DFT results

[optB86b-vdW] monolayer H-MoTe2 on a polar monolayer of CuInP2S6, √3×√3 on 1×1 cells, rotated by 30°, the polar layer strained to fit, as the polar layer's dipole switches from away from H-MoTe2 to toward it (remark: not checked against measurements): change in energy = -1.45 meV/Å², change in the electrostatic potential step (vacuum above minus below) = 0.901 V, change in the valence band offset (H-MoTe2's edge minus the polar layer's) = -0.393 eV, change in the conduction band offset (H-MoTe2's edge minus the polar layer's) = -0.545 eV, change in the mean electrostatic potential at H-MoTe2's atoms relative to the polar layer's = 0.489 V
[HSE06-D3(BJ) on r2SCAN+rVV10 geometries] 1L-AlS (GaSe type) on polar 1L α-In2Se3, 2×2 on √3×√3 cells, rotated by 30°, the polar layer strained to fit, as the polar layer's dipole switches from away from GaSe-type AlS to toward it (remark: not checked against measurements): change in energy = 0.57 meV/Å², change in the electrostatic potential step (vacuum above minus below) = 2.672 V